Q: What does TASK on r2SCAN geometries give for Si3Ge in the P-4m2 structure with 6.25% substitution of Ge by Zn (7.5×10²⁰ cm⁻³) (periodically doped ordered alloy, neutral impurities, r2SCAN cell parameters from before doping, excluding SOC) (remark: not checked against measurements)?
A: The rigid-band Fermi energy measured downward from the valence band edge of the dopant-free host at matched hole density is 0.479 eV and the DOS at the Fermi level in the rigid-band approximation (undoped host, same hole density) is 5.3e+21 per eV per cm³.

Task: estimate the RPBE//rev-vdW-DF2 result for SiH3/Mo3Si(110) (Si termination, PF3 precoverage 3.7 nm⁻²) (supercell area of 1.35 nm²) (remark: the same calculation in rev-vdW-DF2 missed its lab check on clean surfaces).
Answer: formation energy ΔE_f with respect to gaseous SiH4 and H2 -0.03 eV and change in adsorption energy relative to the clean surface (positive = weaker binding) 0.65 eV

Task: estimate the HSE06 result for V_O + N near the interface of m-HfO2(001) on amorphous SiO2 (at a depth of 0.8 Å in monoclinic HfO2 from interface 2) (remark: one site in one model; shallow levels aren't counted; the passivant doesn't stay bonded at the defect; includes a wider rearrangement of the stack; a more oxidized form may be more stable).
Answer: equilibrium defect charge state for E_F at the monoclinic HfO2 VBM 5 e and defect charge state favoured when the Fermi level sits at the conduction-band minimum of m-HfO2 -1 e

Q: What does HSE06 on r2SCAN geometries give for an In atom (bonded to 6 O at 2.09 to 2.38 Å) (the lower in coupling of 2 such) in amorphous indium gallium oxide with an atomic In:Ga ratio of 3:1 (pristine structure from quench run 8) (remark: such values missed their lab check, which had only other elements; a learned potential made the glass)?
A: The ¹¹⁵In C_Q is -223 MHz.

Q: What does PBEsol on rescaled r2SCAN geometries give for interstitial P in HfN (Fm-3m) (P on the N site with the host atom pushed off it, p(P2) = 1 bar, assuming no compound formation) (remark: not checked against measurements; the small cell strains the interstitial, raising its energy)?
A: The log₁₀ c_eq (dissolved P atoms per host atom, T = 100 °C) is -75.7, the log₁₀ c_eq (dissolved P atoms per host atom, T = 400 °C) is -44.0 and the log₁₀ c_eq (dissolved P atoms per host atom, T = 800 °C) is -29.3.

Task: estimate the HSE06 result for a near-interface H interstitial at Al2O3 on Al0.25Ga0.75N(0001) (2.4 Å into the Al0.25Ga0.75N from interface 2, the N face, (000-1), of Al0.25Ga0.75N against Al2O3, bonded to 1 N at charge +1, bonded to 2 Al + 1 Ga at charge -1) (remark: one site in one model; one charge is only metastable; this method missed its lab check; includes rebonding).
Answer: Franck–Condon (vertical) charge transition level, 0 → +1, above the Al0.25Ga0.75N valence band edge 0.06 eV, E_relax after vertical transition (0 → +1) 4.55 eV and total mass-weighted displacement, +1/0 4.6 amu^½ Å

Task: estimate the r²SCAN result for cleavage fracture on a (001) plane decorated with Pd_Mo substitutional defects in MoSi2 (I4/mmm) (C11b-type structure, Pd coverage 2.44 nm⁻² (1 per 4 in-plane primitive cells), neutral supercell, cut across a 1.33 Å interplanar gap, both faces Si-terminated) (remark: not checked against measurements).
Answer: change in rigid work of separation per Pd atom relative to the pure crystal -1.87 eV, theoretical cohesive strength for rigid-block separation 31.7 GPa and relative shift of the maximum traction from the pure-crystal value -10.3 %

Q: What does r2SCAN ΔSCF on r2SCAN+rVV10 geometries give for an F atom (bonded to Ta) of intact adsorbed TaF5 on bare TiN(100) (coverage 0.86 per nm²) (remark: not checked against measurements)?
A: The ΔE_B(F 1s) + Φ(adsorbate-free surface), relative to the average over 5 F bonded to Ta in gaseous TaF5 is -5.48 eV, the initial-state part of the F 1s shift (relative to F bonded to Ta in gaseous TaF5, a mean over 5 such atoms, after adding the adsorbate-free surface's work function) is -2.87 eV and the final-state (screening) part of the F 1s shift (relative to F bonded to Ta in gaseous TaF5, a mean over 5 such atoms, after adding the adsorbate-free surface's work function) is -2.61 eV.

Q: What does LAK with a full core hole on r2SCAN geometries give for an O atom (neighbours Zn at 1.91 Å (which has 4 O), In at 2.06 Å (5 O), In at 2.14 Å (4 O); 3.15 Å from the defect) at an O vacancy (charge 0; the missing O was bonded to 1 In and 3 Zn; nearest metals In at 1.4 Å, Zn at 1.9 Å, Zn at 2.0 Å, Zn at 2.2 Å and Zn at 3.2 Å) in amorphous In-Ga-Zn oxide (In:Ga:Zn = 2:1:3) (1 eV broadening, energy scale calibrated to ZnO's measured peak) (remark: not checked against measurements; a learned potential made the glass)?
A: The O K-edge absorption intensity at the top of peak 1 of 4 (as a cross section) is 0.90 Mb, the σ_abs at O K-edge peak 2 of 4 is 0.73 Mb, the O K-edge XAS peak height (absolute cross section, 3rd of 4 peaks) is 0.46 Mb and the O K-edge absorption cross section at the 4th of 4 peaks is 0.45 Mb.

Task: estimate the PBEsol ΔSCF on r2SCAN+rVV10 geometries result for a surface Si atom (bonded to 4 Ni and Si, and to N of the adsorbate; level with the adsorbate-free surface's top heavy atom) beside intact adsorbed SiH3(NMe2) on bare, unpassivated NiSi(010) (space group No. 62, Pnma setting, b shortest) (at a coverage of 0.89/nm²) (remark: its lab check passed, but had no case like this; the thin slab distorts; the surface is metastable, as it has a lower form).
Answer: binding energy of the Si 2p3/2 photoemission line (zero at the Fermi level, calibrated using one measured line) 100.34 eV and Si 2p3/2 CLS relative to the substrate component 0.57 eV

Task: estimate the result of a mean-field microkinetic model on RPBE//rev-vdW-DF2 (worse than guessing on published processes) for thermal ALD of IrAl on Al/Ir-terminated IrAl(110) using sequential pulses of Ir(acac)(CO)2, Al(CH3)3 and H2 (doses: 10 Pa for 2 s then 100 Pa for 10 s then 100 Pa for 10 s, with 5 s purges, acac: acetylacetonate) (remark: this model missed its lab check; growth from the precursor alone may be false; the model has no sink for the precursor's carbon, so any that stays limits growth; no growth of IrAl, with solid Al2O3 favoured; that may be false, as this functional puts deposition too far uphill).
Answer: net growth per cycle (GPC) of Ir at 100 °C 0.00 atoms/nm²

Q: What does HSE06-D3(BJ)//r2SCAN+rVV10 with a ωB97M-V cluster correction give for the reaction O-H* + SiMe2Cl2 → O-SiMe2Cl* + HCl (first ligand exchange) on SiO2 (amorphous, OH coverage 4.1 nm⁻²) (cell area 1.45 nm²) (remark: r2SCAN+rVV10 missed its lab check on barriers; one patch of a glass that a learned potential made)?
A: The E_a (from the adsorbed state) is 1.40 eV, the relative energy of the TS (separated reactants = 0) is 0.50 eV, the reverse barrier from the adsorbed products is 1.20 eV and the overall barrier for reaction and desorption, taken as the largest uphill energy difference from any earlier to any later state is 1.40 eV.